Calculated properties

[GW (G0W0@PBEsol)] tetragonal SrWO4, 10 GPa: calculated minimum vertical band gap = 6.591 eV
[r2SCAN meta-GGA] Mn3O4 (space group I41/amd) (remark: not the ground state): largest atomic spin magnetic moment = 3.966 μB; vs expt.: ordered moment = 3.17 μB (hausmannite, for Mn, 29 K, octahedral B' site)
[r2SCAN meta-GGA] SrZnOTe (space group Cmcm): conduction-band effective mass = 0.37 m₀
[DFT (PBE)] Zn2HgSeTe2 (space group P3m1): calculated energy gap = 0.00 eV
[r2SCAN meta-GGA] Na2FeSe2O8 (space group C2/c): net magnetization = 0.00 μB/atom
[Stillinger-Weber (force field)] Zn7HgSe6Te2 (space group Amm2): bulk modulus K = 69 GPa
[DFT (PBEsol)] Bi2Sb2SeS2Te3, freestanding sheet: IP = 5.33 eV
[PBE+D3(BJ)] SbVTe4 (space group P63/mmc): E_form = -0.08 eV per atom